Calculated properties

low-density a-InGaZnO4 model with ρ = 4.75 g·cm⁻³, In atom (bonded to 6 O; 3.39 Å from the defect) at an O vacancy holding one H (charge -1; as H on metal; the missing O was bonded to 3 In; nearest metals In at 2.0 Å, In at 2.2 Å, In at 2.3 Å, Ga at 3.2 Å and Zn at 3.6 Å); r²SCAN (remark: not checked against measurements; a learned potential made the glass; it may ionize in a larger cell; metals trap two of the electrons, and in HSE06 such forms are almost never as stable as charge +1; without the cell's charged background, about 0.2 eV higher per unit of positive charge; with the core hole its sign may differ); initial-state In 1s core-level binding energy shift relative to the In average in the defect-free film: -0.14 eV; initial-state contribution to the In 1s binding energy shift, referenced to the same atom with no defect present: 0.14 eV
amorphous In2O3, In atom (with a share of the trapped electrons; neighbours O at 2.14, 2.14, 2.16 and 2.45 Å; nearest metal In at 2.88 Å; 3.1 Å from the defect) at interstitial H (charge -1; as a hydroxyl; nearest metals In at 2.4 Å, In at 2.5 Å, In at 2.6 Å, In at 2.8 Å and In at 3.1 Å); r²SCAN (remark: not checked against measurements; a learned potential made the glass; the structure isn't a minimum in HSE06; metals trap two of the electrons, and in HSE06 such forms are almost never as stable as charge +1; includes a lasting rearrangement of the glass; without the cell's charged background, about 0.2 eV higher per unit of positive charge; with the core hole its sign may differ); initial-state In 1s core-level binding energy shift relative to the In average in the defect-free film: 0.64 eV; initial-state contribution to the In 1s binding energy shift, referenced to the same atom with no defect present: 0.59 eV
amorphous In-Zn oxide (In:Zn = 1:1), In atom (bonded to 6 O; to 5 O without the defect; 3.47 Å from the defect) at interstitial H (charge -1; as H on metal; nearest metals Zn at 1.7 Å, Zn at 1.8 Å, In at 2.2 Å, Zn at 3.3 Å and Zn at 3.3 Å); r²SCAN (remark: not checked against measurements; a learned potential made the glass; usually not the lowest form at this charge; includes a lasting rearrangement of the glass; without the cell's charged background, about 0.2 eV higher per unit of positive charge; with the core hole its sign may differ); initial-state In 1s core-level binding energy shift relative to the In average in the defect-free film: 0.30 eV; initial-state contribution to the In 1s binding energy shift, referenced to the same atom with no defect present: -0.32 eV
amorphous indium-gallium oxide (3:1 In:Ga), In atom (bonded to 6 O; 3.82 Å from the defect) at an O vacancy holding one H (charge +1; as H on metal; the missing O was bonded to 2 In and 2 Ga; nearest metals Ga at 2.0 Å, In at 2.1 Å, Ga at 2.3 Å, In at 2.7 Å and Ga at 3.3 Å); r²SCAN (remark: not checked against measurements; a learned potential made the glass; without the cell's charged background, about 0.2 eV higher per unit of positive charge; with the core hole its sign may differ); initial-state In 1s core-level binding energy shift relative to the In average in the defect-free film: -0.08 eV; initial-state contribution to the In 1s binding energy shift, referenced to the same atom with no defect present: 0.13 eV
amorphous In-Ga-Zn oxide (In:Ga:Zn = 5:1:3), In atom (bonded to 6 O; 3.53 Å from the defect) at an O vacancy (charge 0; the missing O was bonded to 3 In and 1 Zn; nearest metals In at 1.7 Å, In at 1.9 Å, Zn at 2.2 Å, In at 2.7 Å and In at 3.5 Å); r²SCAN (remark: not checked against measurements; a learned potential made the glass; with the core hole its sign may differ); initial-state In 1s core-level binding energy shift relative to the In average in the defect-free film: -0.01 eV; initial-state contribution to the In 1s binding energy shift, referenced to the same atom with no defect present: 0.02 eV
amorphous In-Ga-Zn oxide (In:Ga:Zn = 4:2:3), In atom (bonded to 5 O; 3.97 Å from the defect) at an O vacancy holding one H (charge -1; as H on metal; the missing O was bonded to 3 In; nearest metals In at 1.7 Å, In at 2.1 Å, In at 2.3 Å, Ga at 3.0 Å and Zn at 3.1 Å); r²SCAN (remark: not checked against measurements; a learned potential made the glass; it may ionize in a larger cell; metals trap two of the electrons, and in HSE06 such forms are almost never as stable as charge +1; without the cell's charged background, about 0.2 eV higher per unit of positive charge; with the core hole its sign may differ); initial-state In 1s core-level binding energy shift relative to the In average in the defect-free film: 0.02 eV; initial-state contribution to the In 1s binding energy shift, referenced to the same atom with no defect present: -0.30 eV
amorphous multicomponent oxide with In, Ga and Zn cations in a mole ratio of 4:1:1, In atom (bonded to 6 O; 3.72 Å from the defect) at an O vacancy holding one H (charge -1; as H on metal; the missing O was bonded to 2 In, 1 Ga and 1 Zn; nearest metals Zn at 1.8 Å, In at 1.8 Å, Zn at 2.5 Å, In at 2.7 Å and In at 3.5 Å); r²SCAN (remark: not checked against measurements; a learned potential made the glass; it may ionize in a larger cell; metals trap two of the electrons, and in HSE06 such forms are almost never as stable as charge +1; without the cell's charged background, about 0.2 eV higher per unit of positive charge; with the core hole its sign may differ); initial-state In 1s core-level binding energy shift relative to the In average in the defect-free film: -0.16 eV; initial-state contribution to the In 1s binding energy shift, referenced to the same atom with no defect present: 0.07 eV
amorphous multicomponent oxide with In, Ga and Zn cations in a mole ratio of 10:1:1, In atom (neighbours O at 2.06, 2.06, 2.06, 2.10 and 2.40 Å; nearest metal In at 3.17 Å; 2.39 Å from the defect) at an O vacancy (charge +2; the missing O was bonded to 3 In; nearest metals In at 1.7 Å, In at 2.3 Å, In at 2.4 Å, In at 3.1 Å and In at 3.3 Å); r²SCAN (remark: not checked against measurements; a learned potential made the glass; includes a lasting rearrangement of the glass; without the cell's charged background, about 0.2 eV higher per unit of positive charge; with the core hole its sign may differ); initial-state In 1s core-level binding energy shift relative to the In average in the defect-free film: -0.05 eV; initial-state contribution to the In 1s binding energy shift, referenced to the same atom with no defect present: 0.38 eV
amorphous In-Ga-Zn oxide (In:Ga:Zn = 2:1:2), In atom (bonded to 5 O; 2.70 Å from the defect) at interstitial H (charge -1; as a hydroxyl; nearest metals In at 2.6 Å, Zn at 2.7 Å, In at 2.7 Å, In at 2.7 Å and In at 2.8 Å); r²SCAN (remark: not checked against measurements; a learned potential made the glass; it may ionize in a larger cell; metals trap two of the electrons, and in HSE06 such forms are almost never as stable as charge +1; includes a lasting rearrangement of the glass; without the cell's charged background, about 0.2 eV higher per unit of positive charge; with the core hole its sign may differ); initial-state In 1s core-level binding energy shift relative to the In average in the defect-free film: -0.34 eV; initial-state contribution to the In 1s binding energy shift, referenced to the same atom with no defect present: -0.16 eV
amorphous indium-zinc oxide (2:1 In:Zn), In atom (bonded to 6 O; 3.94 Å from the defect) at interstitial H (charge +1; as a hydroxyl; nearest metals In at 2.6 Å, Zn at 2.6 Å, In at 2.7 Å, In at 3.1 Å and In at 3.2 Å); r²SCAN (remark: not checked against measurements; a learned potential made the glass; includes a lasting rearrangement of the glass; without the cell's charged background, about 0.2 eV higher per unit of positive charge; with the core hole its sign may differ); initial-state In 1s core-level binding energy shift relative to the In average in the defect-free film: 0.55 eV; initial-state contribution to the In 1s binding energy shift, referenced to the same atom with no defect present: 0.10 eV
amorphous multicomponent oxide with In, Ga and Zn cations in a mole ratio of 3:2:1, In atom (bonded to 5 O; 3.05 Å from the defect) at an O vacancy (charge 0; the missing O was bonded to 2 In and 1 Ga; nearest metals In at 1.7 Å, In at 1.8 Å, Ga at 2.4 Å, In at 3.0 Å and Ga at 3.4 Å); r²SCAN (remark: not checked against measurements; a learned potential made the glass; with the core hole its sign may differ); initial-state In 1s core-level binding energy shift relative to the In average in the defect-free film: 0.24 eV; initial-state contribution to the In 1s binding energy shift, referenced to the same atom with no defect present: -0.02 eV
amorphous multicomponent oxide with In, Ga and Zn cations in a mole ratio of 5:1:6, In atom (bonded to 6 O; 3.99 Å from the defect) at interstitial H (charge -1; as a hydroxyl; nearest metals Zn at 2.1 Å, In at 2.4 Å, Zn at 2.5 Å, Zn at 2.6 Å and Zn at 2.9 Å); r²SCAN (remark: not checked against measurements; a learned potential made the glass; the structure isn't a minimum in HSE06; it may ionize in a larger cell; metals trap two of the electrons, and in HSE06 such forms are almost never as stable as charge +1; includes a lasting rearrangement of the glass; without the cell's charged background, about 0.2 eV higher per unit of positive charge; with the core hole its sign may differ); initial-state In 1s core-level binding energy shift relative to the In average in the defect-free film: -0.36 eV; initial-state contribution to the In 1s binding energy shift, referenced to the same atom with no defect present: 0.04 eV
amorphous indium-gallium oxide (1:1 In:Ga), In atom (with a share of the trapped electrons; neighbours O at 2.10, 2.17, 2.31 and 2.37 Å; nearest metal In at 2.78 Å; 2.68 Å from the defect) at interstitial H (charge -1; as a hydroxyl; nearest metals Ga at 2.5 Å, In at 2.7 Å, Ga at 2.8 Å, In at 3.1 Å and Ga at 3.3 Å); r²SCAN (remark: not checked against measurements; a learned potential made the glass; it may ionize in a larger cell; metals trap two of the electrons, and in HSE06 such forms are almost never as stable as charge +1; includes a lasting rearrangement of the glass; without the cell's charged background, about 0.2 eV higher per unit of positive charge; with the core hole its sign may differ); initial-state In 1s core-level binding energy shift relative to the In average in the defect-free film: -0.04 eV; initial-state contribution to the In 1s binding energy shift, referenced to the same atom with no defect present: 0.17 eV